Task: estimate the DFT-PBEsol result for Ca1 Hg1 In10 in P6/mmm.
Answer: density of states within about 0.4 eV of the Fermi energy 0.512 states/eV per atom

Task: estimate the DFT-PBEsol result for C1 Ge3 Pb2 Si2 in Cmm2.
Answer: density of states within about 0.4 eV of the Fermi energy 0.098 states/eV per atom

Q: What does LAK give for Nb1 S4 Te4 W3 in Pm?
A: The density of states within about 0.4 eV of the Fermi energy is 0.316 states/eV per atom.

Q: What does DFT-PBE give for Nb1 O8 Ti3 in C222 ([100], [010] shear strain component = +1.5%) (remark: doubtful)?
A: The density of states within about 0.4 eV of the Fermi energy is 0.348 states/eV per atom and the degree of spin polarisation around EF is 26.76 %.